Crystal & Case & Functional & Remark & Si 2p3/2 BE (vs. E_vac of the adsorbate-free surface, one-point calibration to experiment) [eV] & Si 2p3/2 core-level shift with respect to the substrate line [eV] & Initial-state part of BE(Si 2p3/2) − BE(substrate Si 2p3/2) [eV] & Si 2p3/2 final-state shift vs. the substrate line [eV] \\
\hline
adsorbate-free β-Si3N4(0001) & surface Si atom (bonded to 3 N, and to Cl of the adsorbate; 0.2 Å below the adsorbate-free surface's top heavy atom) beside reacted HCl (split into Cl (on Si) and H (on N)), surface coverage 0.67 nm⁻² & r2SCAN ΔSCF on r2SCAN+rVV10 geometries & its lab check passed, but had no case like this; the surface is metastable, as it has a lower form; other products may be lower & 107.69 & 0.88 & 0.74 & 0.14 \\